DFT results

Compound	Space group	Case	Theory	Remark	Result
Ti3Pd5	No. 123	Nb-for-Ti substitution (next to 9 Pd and 5 Ti), 1 in 12	DFT-r2SCAN	-	unit-cell edge length a 3.286 Å; lattice parameter c 11.43 Å; ⟨dNN⟩ (dopant site, 14-fold coordination) 2.932 Å; change in average atomic volume 0.482 %
Ti2Ag3Al3	Pmmm	-	DFT-r2SCAN	-	unit-cell edge length a 4.105 Å; lattice constant b 4.188 Å; lattice parameter c 7.610 Å; D_calc 6.350 g/cc; mean nearest-neighbour (NN) spacing 2.779 Å; Ag–neighbour distance averaged over the 12 closest atoms 2.862 Å
Ti6Ga2P	P-62m	Zr substituting for Ti (12-fold site), 1 in 18	DFT-r2SCAN	-	unit-cell edge length a 6.988 Å; lattice parameter c 3.440 Å; ⟨dNN⟩ (dopant site, 12-fold coordination) 2.896 Å; change in average atomic volume 1.688 %
Bi3SbS3Te3	No. 8	P-for-S substitution (next to 3 Bi), 1 in 9	rVV10	-	unit-cell edge length a 7.329 Å; lattice constant b 4.232 Å; lattice parameter c 19.82 Å; ⟨dNN⟩ (dopant site, 3-fold coordination) 2.781 Å; change in average atomic volume -0.691 %
V15Mn	No. 65	-	DFT-r2SCAN	-	unit-cell edge length a 5.926 Å; lattice constant b 8.385 Å; lattice parameter c 8.389 Å
ScNi7	No. 187	-	DFT-PBEsol	-	unit-cell edge length a 5.048 Å; lattice parameter c 4.088 Å
HgZnSTe	No. 115	Al-for-Hg substitution, 12.5% Al	DFT-r2SCAN	-	unit-cell edge length a 4.236 Å; lattice parameter c 12.02 Å; ⟨dNN⟩ (dopant site, 4-fold coordination) 2.461 Å; change in average atomic volume -0.392 %
CaMg2Cu2	No. 12	-	DFT-r2SCAN	-	unit-cell edge length a 10.40 Å; lattice constant b 4.061 Å; lattice parameter c 5.211 Å; D_calc 3.368 g/cc; mean nearest-neighbour (NN) spacing 2.649 Å; interaxial angle β in the conventional cell 104.8 degrees
Pd2P	Cmc21	-	DFT-PBEsol	-	unit-cell edge length a 3.232 Å; lattice constant b 16.61 Å; lattice parameter c 6.347 Å
TiRhGe	P63/mmc	-	DFT-r2SCAN	-	unit-cell edge length a 4.329 Å; lattice parameter c 5.404 Å; D_calc 8.459 g/cc; mean nearest-neighbour (NN) spacing 2.567 Å; smallest interatomic separation 2.499 Å
rock-salt ZrC	No. 225	Zn-for-Zr substitution, 1 in 16	DFT-PBEsol	-	unit-cell edge length a 4.662 Å; ⟨dNN⟩ (dopant site, 6-fold coordination) 2.380 Å; change in average atomic volume -0.465 %
PuH2	No. 225	Zr-for-Pu substitution, 1 in 8	DFT-PBEsol	not the ground state	unit-cell edge length a 5.179 Å; ⟨dNN⟩ (dopant site, 8-fold coordination) 2.089 Å; change in average atomic volume -3.774 %
MgCdSSe	No. 6	-	DFT-HSE06	-	unit-cell edge length a 5.897 Å; lattice constant b 4.180 Å; lattice parameter c 8.361 Å
Cd2Zn2STe3	Pm	In substituting for Zn (next to 4 Te), 1 in 8	DFT-r2SCAN	-	unit-cell edge length a 7.118 Å; lattice constant b 4.401 Å; lattice parameter c 7.648 Å; ⟨dNN⟩ (dopant site, 4-fold coordination) 2.893 Å; change in average atomic volume 2.336 %
TaTi2C3	P-3m1	B substituting for C (next to 3 Ta and 3 Ti), 1 in 12	DFT-r2SCAN	-	unit-cell edge length a 3.107 Å; lattice parameter c 7.586 Å; ⟨dNN⟩ (dopant site, 6-fold coordination) 2.222 Å; change in average atomic volume 0.787 %
Mg3ZrAu2	No. 26	-	DFT-PBEsol	-	unit-cell edge length a 4.600 Å; lattice constant b 8.449 Å; lattice parameter c 5.825 Å; D_calc 8.187 g/cc; mean nearest-neighbour (NN) spacing 2.786 Å; smallest interatomic separation 2.716 Å
VSn3S8	R-3m	-	DFT-r2SCAN	-	unit-cell edge length a 7.374 Å; lattice parameter c 17.35 Å
CuFeCl3Br	No. 1	Mn-for-Fe substitution, 1 in 4	DFT-r2SCAN	-	unit-cell edge length a 5.580 Å; lattice constant b 5.627 Å; lattice parameter c 6.407 Å; ⟨dNN⟩ (dopant site, 4-fold coordination) 2.342 Å; change in average atomic volume 1.328 %
CuPtF6	No. 163	-	DFT-r2SCAN	-	unit-cell edge length a 4.872 Å; lattice parameter c 9.259 Å
Ag2PdO2	No. 12	-	DFT-HSE06	-	unit-cell edge length a 10.02 Å; lattice constant b 2.988 Å; lattice parameter c 5.154 Å; D_calc 8.553 g/cc; mean nearest-neighbour (NN) spacing 2.113 Å; interaxial angle β in the conventional cell 116.9 degrees
Nb2CoSi2	No. 12	Pt-for-Co substitution, 1 in 6	DFT-r2SCAN	-	unit-cell edge length a 9.763 Å; lattice constant b 3.677 Å; lattice parameter c 9.121 Å; ⟨dNN⟩ (dopant site, 4-fold coordination) 2.350 Å; change in average atomic volume 1.661 %
GeSi5C2	P3m1	-	DFT-r2SCAN	-	unit-cell edge length a 3.429 Å; lattice parameter c 11.83 Å; D_calc 3.268 g/cc; mean nearest-neighbour (NN) spacing 2.060 Å; smallest interatomic separation 1.923 Å
ordered Mg0.25Cd0.75Te	No. 38	S-for-Te substitution (next to 2 Cd and 2 Mg), 1 in 16	DFT-r2SCAN	-	unit-cell edge length a 4.593 Å; lattice constant b 9.176 Å; lattice parameter c 12.95 Å; ⟨dNN⟩ (dopant site, 4-fold coordination) 2.559 Å; change in average atomic volume -2.169 %
Pb4SnS3Se2	No. 44	Bi-for-Pb substitution (site 4 of 4), 1 in 12	DFT-r2SCAN	-	unit-cell edge length a 4.276 Å; lattice constant b 6.042 Å; lattice parameter c 21.21 Å; ⟨dNN⟩ (dopant site, 6-fold coordination) 2.948 Å; change in average atomic volume -0.010 %
ordered Hg0.5Zn0.5O	No. 122	In-for-Hg substitution, 1 in 8	DFT-r2SCAN	-	unit-cell edge length a 4.976 Å; lattice parameter c 9.341 Å; ⟨dNN⟩ (dopant site, 4-fold coordination) 2.100 Å; change in average atomic volume -0.256 %
Cs2PdH2	No. 139	Sr-for-Cs substitution, 1 in 10	DFT-r2SCAN	-	unit-cell edge length a 4.436 Å; lattice parameter c 13.28 Å; ⟨dNN⟩ (dopant site, 5-fold coordination) 2.679 Å; change in average atomic volume -3.255 %
Pd5AuAs	No. 123	-	DFT-r2SCAN	-	unit-cell edge length a 3.994 Å; lattice parameter c 7.007 Å
In4P3Sb	P1	-	DFT-r2SCAN	-	unit-cell edge length a 4.286 Å; lattice constant b 7.429 Å; lattice parameter c 7.433 Å
Sr2SnO4	No. 64	P-for-O substitution (4-fold site), 1 in 16	DFT-HSE06	-	unit-cell edge length a 5.862 Å; lattice constant b 12.33 Å; lattice parameter c 6.085 Å; ⟨dNN⟩ (dopant site, 2-fold coordination) 2.510 Å; change in average atomic volume 6.038 %
Ta5Mo3	No. 107	W-for-Ta substitution (site 1 of 4), 1 in 20	DFT-r2SCAN	-	unit-cell edge length a 4.551 Å; lattice parameter c 13.07 Å; ⟨dNN⟩ (dopant site, 14-fold coordination) 2.977 Å; change in average atomic volume -0.464 %
EuF3	Pnma	Ti substituting for Eu, 12.5% Ti	DFT-PBEsol	-	unit-cell edge length a 6.322 Å; lattice constant b 6.928 Å; lattice parameter c 4.599 Å; ⟨dNN⟩ (dopant site, 9-fold coordination) 2.150 Å; change in average atomic volume 0.299 %
Ti2MnPd9	No. 123	Re-for-Mn substitution, 1 in 4	DFT-r2SCAN	-	unit-cell edge length a 3.896 Å; lattice parameter c 11.69 Å; ⟨dNN⟩ (dopant site, 12-fold coordination) 2.733 Å; change in average atomic volume -0.170 %